First-principles data

complex between the products RhI(CO)2 and HCl of the gas-phase RhCl(CO)2 + HI protolysis, total electron spin 0 by PBE0-D3(BJ)//ωB97X-D3(BJ) (remark: not checked against measurements) => H − H(separated reactants) at 298 K -106.9 kJ/mol
product complex of the gas-phase reaction Al(CH3CH(CH3)O)(CH3)2 + Si(OH)(OSiH3)3 → Al(OSi(OSiH3)3)(CH3)2 + CH3CH(CH3)OH, singlet; second reactant: a molecular model of a lone silanol; surface modeled: silica by r2SCAN-D4//ωB97X-D3(BJ) (remark: not checked against measurements) => H − H(separated reactants) at 298 K -151.8 kJ/mol
reactant complex of the gas-phase abstraction Ti(N(CH3)2)4 + H → Ti(CH3NCH2)(N(CH3)2)3 + H2, S = 1/2 by ωB97M-V//ωB97X-D3(BJ) (remark: not checked against measurements) => H − H(separated reactants) at 298 K -24.3 kJ/mol
gas-phase Hf(CH3O)4 + Al(CH3)3 ligand-exchange product complex before dissociation into Hf(CH3O)3(CH3) and Al(CH3O)(CH3)2, total electron spin 0 by ωB97M-V//ωB97X-D3(BJ) (remark: not checked against measurements) => H − H(separated reactants) at 298 K -180.4 kJ/mol
gas-phase Ga(CH3)3 + AlH(CH3)2 ligand-exchange product complex before dissociation into GaH(CH3)2 and Al(CH3)3, total electron spin 0 by ωB97M-V//ωB97X-D3(BJ) (remark: not checked against measurements) => H − H(separated reactants) at 298 K -96.8 kJ/mol
product complex of the gas-phase ligand exchange Ti(N(CH3)2)4 + AlH3 → TiH(N(CH3)2)3 + AlH2(N(CH3)2), total electron spin 0 by ωB97M-V//ωB97X-D3(BJ) (remark: not checked against measurements) => H − H(separated reactants) at 298 K -152.6 kJ/mol
intermediate minimum on the potential energy surface for the gas-phase oxidative addition Ru(CH2CHCH2)2 + H2 → RuH2(CH2CHCH2)2, singlet, both breaking and forming bonds present by PW6B95-D3(BJ)//ωB97X-D3(BJ) (remark: not checked against measurements) => H − H(separated reactants) at 298 K -58.3 kJ/mol
reactant complex of the gas-phase insertion Pt(MeCp)(CH3)3 + SiH2 → Pt(SiH2CH3)(MeCp)(CH3)2, total electron spin 0 by r2SCAN-D4//ωB97X-D3(BJ) (remark: not checked against measurements) => H − H(separated reactants) at 298 K -38.7 kJ/mol
an intermediate of the gas-phase silylation IrCl(CO)3 + SiH4 → Ir(SiH3)(CO)3 + HCl, singlet, whose only reacting bonds are the old Ir-Cl and the new Ir-Si by PBE0-D3(BJ)//ωB97X-D3(BJ) (remark: not checked against measurements) => H − H(separated reactants) at 298 K -55.1 kJ/mol
an intermediate of the gas-phase oxidative addition Ru(CH2CHCH2)2 + SiH2Cl2 → RuH(CH2CHCH2)2(SiHCl2), singlet, with both the old and the new bonds by ωB97M-V//ωB97X-D3(BJ) (remark: not checked against measurements) => H − H(separated reactants) at 298 K -164.5 kJ/mol
reactant complex in the gas-phase reaction of MoO2Br2 with HOSiH2OSiH2OH to give MoO(OSiH2OSiH2OH)(OH)Br2, singlet; second reactant: a molecular model of a pair of neighbouring silanols; surface modeled: silica by PW6B95-D3(BJ)//ωB97X-D3(BJ) (remark: not checked against measurements) => H − H(separated reactants) at 298 K -46.5 kJ/mol
the reactant complex of the gas-phase ligand exchange BBr3 + AlCl3 → BBr2Cl + AlBrCl2, singlet by ωB97M-V//ωB97X-D3(BJ) (remark: not checked against measurements) => H − H(separated reactants) at 298 K -32.4 kJ/mol